| Compound | Case | Method | Remark | Result |
|---|---|---|---|---|
| polar orthorhombic (Pca21) Hf<sub>0.5</sub>Zr<sub>0.5</sub>O<sub>2</sub> with Y on 6.25% of the cation sites and compensating vacancies on 1.56% of the O sites | (111) thin film under +3% biaxial strain, one quasirandom Hf<sub>15</sub>Zr<sub>15</sub>Y<sub>2</sub>O<sub>63</sub> supercell | DFT-LDA | not checked against measurements | theoretical VBM–CBM gap (counting any defect levels) 3.45 eV |
| tetragonal (P42/nmc) Hf0.75Zr0.25O2 | stress-free, one quasi-random Hf24Zr8O64 cell | r²SCAN | - | theoretical VBM–CBM gap 4.99 eV |
| wurtzite AlN with Hf on 6.25% of the cation sites and compensating vacancies on 2.08% of the cation sites | (0001) film at +2% biaxial strain, one quasi-random Al44Hf3N48 cell | DFT-LDA | the same calculation in HSE06 missed its lab check | theoretical VBM–CBM gap (counting any defect levels) 2.71 eV |
| monolayer PtSe2 on a polar monolayer of α-In2Se3-type Ga2S3 | 1×1 on 1×1 cells, the polar layer strained to fit, the polar layer's dipole away from PtSe2, which lies on its sixfold side | rev-vdW-DF2 | not checked against measurements | theoretical VBM–CBM gap 0.30 eV |
| monoclinic P21/c ZrO<sub>2</sub> doped with 6.25% Ti on the cation sites | epitaxially strained to the (111) plane of the polar phase at +2% biaxial strain, in its own lowest-energy orientation, single Zr<sub>30</sub>Ti<sub>2</sub>O<sub>64</sub> SQS | HSE06 on r2SCAN+rVV10 geometries | not checked against measurements | theoretical VBM–CBM gap (counting any defect levels) 4.86 eV |
| Zn-Hf codoped zincblende AlN with 25% and 25% of the cations replaced, respectively | fully relaxed Al<sub>24</sub>Zn<sub>12</sub>Hf<sub>12</sub>N<sub>48</sub> supercell, one special quasi-random structure | r2SCAN+rVV10 | the same calculation in HSE06 missed its lab check | theoretical VBM–CBM gap (counting any defect levels) 1.69 eV |
| tetragonal P42/nmc ZrO<sub>2</sub> with Gd substituting 6.25% of the cation sites and charge-compensating vacancies on 1.56% of the O sites | epitaxially strained to the (111) plane of the polar phase at +1% biaxial strain, in its own lowest-energy orientation, single Zr<sub>30</sub>Gd<sub>2</sub>O<sub>63</sub> SQS | r2SCAN+rVV10 | not checked against measurements; 4f levels left out | theoretical VBM–CBM gap (counting any defect levels) 4.51 eV |
| the 180° domain wall on (100) in polar orthorhombic (Pca21) Hf0.75Zr0.25O2 | with the tetragonal pattern kept and the polar layers shifted by half a cell, cations ordered with one Zr in each 12-atom cell | HSE06 on r2SCAN+rVV10 geometries | not checked against measurements | theoretical VBM–CBM gap (of a single domain, on the supercell's k-mesh) 5.82 eV; theoretical VBM–CBM gap (with the walls, on the supercell's k-mesh) 5.79 eV; VBM position relative to the single-domain VBM 0.01 eV; CBM relative to the single-domain CBM -0.02 eV |
| monoclinic HfO<sub>2</sub>, space group P21/c, doped with yttrium (6.25% of cation sites) and containing 1.56% compensating oxygen vacancies | epitaxially strained to the (001) plane of the polar phase at +1% biaxial strain, in its own lowest-energy orientation, single Hf<sub>30</sub>Y<sub>2</sub>O<sub>63</sub> SQS | HSE06 on r2SCAN+rVV10 geometries | not checked against measurements | theoretical VBM–CBM gap (counting any defect levels) 5.16 eV |
| centrosymmetric orthorhombic (Pbcn) HfO<sub>2</sub> with Ba dopants on 3.12% of the metal sites and dopant-compensating vacancies on 1.56% of the O sites | epitaxially strained to the (001) plane of the polar phase at -2% biaxial strain, in its own lowest-energy orientation, single Hf<sub>31</sub>BaO<sub>63</sub> SQS | HSE06 on r2SCAN+rVV10 geometries | not checked against measurements | theoretical VBM–CBM gap (counting any defect levels) 5.62 eV |
| monolayer SnTe in the SnS structure | biaxially strained by +4%, initialized in a polar state and then relaxed | r2SCAN+rVV10 | not checked against measurements | theoretical VBM–CBM gap 1.22 eV |
| 4-layer MoS<sub>2</sub> with AbA CaC AbA BaB stacking | bottom-up stacking notation, uppercase anions | HSE06 on r2SCAN+rVV10 geometries | not checked against measurements | theoretical VBM–CBM gap 1.53 eV |
| antipolar orthorhombic (Pbca) ZrO2 with Sn on 6.25% of the cation sites and uncompensated vacancies on 1.56% of the O sites | stress-free, one quasi-random Zr30Sn2O63 cell | HSE06 on r2SCAN+rVV10 geometries | not checked against measurements | theoretical VBM–CBM gap (counting any defect levels) 3.44 eV |
| silicon-alloyed rutile TiO<sub>2</sub> containing 1 Si in place of Ti per 8 formula units | pseudomorphic (101) layer on IrO<sub>2</sub>, P-1 symmetry | DD-PBE0 on r2SCAN+rVV10 geometries | not checked against measurements | theoretical VBM–CBM gap 3.14 eV |
| zirconium-alloyed rutile TiO<sub>2</sub> containing 3 Zr in place of Ti per 8 formula units | one quasirandom arrangement, vanishing stress tensor, sp. gr. Cm | DFT-LDA | not checked against measurements | theoretical VBM–CBM gap 2.16 eV |
| wz-AlN:Ga,Gd with 12.5% Ga and 12.5% Gd as percentages of all cation sites | fully relaxed Al<sub>36</sub>Ga<sub>6</sub>Gd<sub>6</sub>N<sub>48</sub> supercell, one special quasi-random structure | HSE | this method missed its lab check; 4f levels left out | theoretical VBM–CBM gap (counting any defect levels) 4.29 eV |
| wurtzite Ga0.75Sc0.25N with La on 16.7% of the cation sites | stress-free, one quasi-random Ga28Sc12La8N48 cell | HSE06 on r2SCAN+rVV10 geometries | this method missed its lab check | theoretical VBM–CBM gap (counting any defect levels) 2.75 eV |
| the 180° domain wall on (100) in polar orthorhombic (Pca21) ZrO2 | with the tetragonal pattern kept and the polar layers shifted by half a cell, strained across the polar axis by 0% along a and -1.5% along b | HSE06 on r2SCAN+rVV10 geometries | not checked against measurements | theoretical VBM–CBM gap (of a single domain, on the supercell's k-mesh) 5.49 eV; theoretical VBM–CBM gap (with the walls, on the supercell's k-mesh) 5.51 eV; VBM position relative to the single-domain VBM 0.02 eV; CBM relative to the single-domain CBM 0.05 eV |
| Gd,Sc-codoped polar orthorhombic (Pca2_1) ZrO<sub>2</sub> with Gd on 3.12% and Sc on 3.12% of the cation sites and compensating vacancies on 1.56% of the O sites | unstressed, a single quasi-random Zr<sub>30</sub>GdScO<sub>63</sub> supercell, uniform P reversal in which polar and spacer layers trade places | HSE06 on r2SCAN+rVV10 geometries | 4f levels left out | theoretical VBM–CBM gap (at the transition state) 5.21 eV |
| polar orthorhombic (Pca21) ZrO<sub>2</sub> with La on 6.25% of the cation sites and compensating vacancies on 1.56% of the O sites | (111) thin film under -2% biaxial strain, one quasirandom Zr<sub>30</sub>La<sub>2</sub>O<sub>63</sub> supercell | r2SCAN+rVV10 | not checked against measurements | theoretical VBM–CBM gap (counting any defect levels) 3.97 eV |
| the 180° domain wall on (10-10) in wurtzite CuI | the zigzag inversion boundary IDB* | r2SCAN+rVV10 | not checked against measurements; small changes of the gap are unreliable | theoretical VBM–CBM gap (of a single domain, on the supercell's k-mesh) 1.73 eV; theoretical VBM–CBM gap (with the walls, on the supercell's k-mesh) 1.71 eV; VBM position relative to the single-domain VBM -0.06 eV; CBM relative to the single-domain CBM -0.08 eV |
| 5-layer stack of BN in Ab Ca Ac Ca Ab stacking | bottom-up stacking notation, uppercase anions | HSE06 on r2SCAN+rVV10 geometries | not checked against measurements | theoretical VBM–CBM gap 5.62 eV |
| Sn-substituted Pbca ZrO<sub>2</sub> (antipolar orthorhombic), Sn/(all cations) = 3.12% | fully relaxed Zr<sub>31</sub>SnO<sub>64</sub> supercell, one special quasi-random structure | HSE06 on r2SCAN+rVV10 geometries | not checked against measurements | theoretical VBM–CBM gap (counting any defect levels) 5.34 eV |
| wurtzite-type Al<sub>0.83</sub>Sc<sub>0.17</sub>N with gadolinium substituted on 2.08% of the cation sites | fully relaxed Al<sub>39</sub>Sc<sub>8</sub>GdN<sub>48</sub> supercell, one special quasi-random structure | GGA-PBEsol | the same calculation in HSE06 missed its lab check; 4f levels left out | theoretical VBM–CBM gap (counting any defect levels) 3.68 eV |